Simulation summary

We ran GGA-PBEsol on LiZnAl2 (space group P4/mmm) and found that its average volume per atom is 15.2 Å³ per atom. When triclinic NbNa$_{3}$O$_{4}$ (space group No. 1) is calculated with r²SCAN, the density is 3.49 g/cm³ and the cohesive energy per atom is 4.98 eV/atom. When NbNa3O4 (form A, monoclinic, C2/m) is measured, the density is 3.84 g/cm³ (X-ray density, Z = 8, X-ray powder diffraction). When tetragonal Bi$_{2}$Pd$_{2}$Ba (space group No. 129) is calculated with PBEsol, from the Fermi surface, the mean intraband plasma frequency is 3.94 eV. We ran r²SCAN on rhombohedral Li$_{2}$GeMoO$_{6}$ (space group No. 146) and found that its density is 4.91 g/cm³, its formation energy with respect to competing phases is 102 meV/atom and its cohesive energy per atom is 5.04 eV/atom. We ran r²SCAN on monoclinic NpNa$_{3}$K$_{2}$O$_{6}$ (space group No. 12) and found that its average volume per atom is 15.6 Å³ per atom. When hexagonal TiZrTe$_{2}$ (space group No. 187) is calculated with r2SCAN+rVV10, the formation energy per atom is -0.90 eV/atom. When tetragonal Au$_{2}$NaKH$_{6}$ (space group No. 83) is calculated with an independent-particle absorption spectrum (r2SCAN, shifted to HSE06's gap) (remark: by direct transitions alone, 0.23 eV above the indirect gap), the threshold energy hν for an absorption coefficient of 1 per micron is 3.16 eV. We ran DFT-LDA on SrZn4Al (space group Cmmm) (compare: mixture) and found that its DFT-LDA atomic volume is 17.37 Å³ per atom and its E$_{f}$ (LDA) is -0.250 eV/atom. We ran r2SCAN+rVV10 on TiOF2 (space group Cc) and found that its formation energy per atom is -3.51 eV/atom. We ran r2SCAN+rVV10 on tetragonal TcZrSc (space group No. 123) (remark: the magnetic order is undecided) and found that its largest local moment is 0.56 μ_B, its magnetization is 0.00 T, its absolute DOS spin polarization at E$_{F}$ is 0.0 % and its FM stabilisation energy against the most favourable competing order is -1.3 meV per magnetic atom. When hexagonal ZnPdYb (space group No. 189) is calculated with r²SCAN, the calculated electronic band gap is 0.00 eV. We ran HSE on cubic InIrVLi (space group No. 216) and found that its calculated electronic band gap is 0.97 eV. We ran r²SCAN on monoclinic NaRbSiO$_{3}$ (space group No. 9) and found that its formation energy per atom is -2.50 eV/atom. When trigonal Sr$_{6}$N$_{3}$HI$_{2}$ (space group No. 164) is calculated with r2SCAN+rVV10, the formation energy per atom is -1.16 eV/atom. When tetragonal Lu$_{2}$O$_{7}$C$_{2}$ (space group No. 84) is calculated with r²SCAN, the density is 5.06 g/cm³, the formation energy with respect to competing phases is 76 meV/atom and the cohesive energy per atom is 6.51 eV/atom. We ran r²SCAN on orthorhombic RuTaSi (space group No. 62) and found that its solar-weighted absorptance of a planar surface is 45 %, its Q$_{LSP}$ (−ε′/ε″) at 633 nm is 0.00, its optical reflectivity at a wavelength of 633 nm is 53 %, its visible light transmission (VLT) at 10 nm film thickness is 18 %, its absolute reflectance anisotropy between polarizations at 633 nm is 1 points and its second-highest principal plasma energy divided by the highest is 0.79. We ran r²SCAN on hexagonal PbPd$_{2}$Sb (space group No. 187) and found that its density is 10.59 g/cm³, its formation energy with respect to competing phases is 8 meV/atom, its cohesive energy per atom is 3.76 eV/atom and its N(E$_{F}$) is 0.40 per eV per atom. We ran r2SCAN+rVV10 on rhombohedral Pb$_{2}$LiSbTe$_{4}$ (space group No. 166) and found that its net spin moment is 0.00 μB per atom. When Ti4NbN5 (space group I4/m) is calculated with anisotropic Eliashberg theory in r2SCAN, the T$_{c}$ (anisotropic Eliashberg, r2SCAN) is 15.9 K. When trigonal SbI$_{3}$ is calculated with r2SCAN+D3, the density is 5.00 g/cm³ and the formation energy with respect to competing phases is -168 meV/atom. Measurements on it find a density of 4.92 g/cm³ (rhombohedral, 298 K). We ran r2SCAN, on the structure from r2SCAN on trigonal K$_{2}$HfB$_{2}$O$_{6}$ (space group No. 147) and found that its ion-clamped dielectric constant from the r2SCAN meta-GGA is 2.80. When tetragonal ZnNaN (space group No. 129) is calculated with r²SCAN, the calculated minimum direct band gap is 0.40 eV. When rhombohedral HgBaO$_{2}$ (space group No. 166) is calculated with HSE, the high-frequency dielectric constant is 3.20, the minimum optical phonon frequency at q = 0 is 75 cm-1 and the highest Γ-point phonon frequency including LO–TO splitting is 717 cm-1. When tetragonal La$_{2}$Te (space group No. 139) is calculated with r2SCAN+rVV10, the average volume per atom is 31.8 Å³ per atom.